Computed values

LDA gives tetragonal Cs₂PoBr₅Cl (space group No. 107) (remark: doubtful: it includes the strain energy of another functional's geometry) a mixing enthalpy with respect to Fm3̄m Cs₂PoBr₆ and Fm3̄m Cs₂PoCl₆ of 3.500 meV/atom.